gaseous RuH, name: ruthenium monohydride by binary-encounter-Bethe (BEB) theory on G0W0 levels//ωB97X-D3(BJ) (remark: not checked against measurements) -> total electron impact ionisation cross-section at 8 eV 0.0657 Å², total electron impact ionisation cross-section at 10 eV 0.711 Å², total electron impact ionisation cross-section at 12 eV 1.75 Å², total electron impact ionisation cross-section at 15 eV 3.21 Å², total electron impact ionisation cross-section at 20 eV 4.97 Å², total electron impact ionisation cross-section at 30 eV 6.86 Å²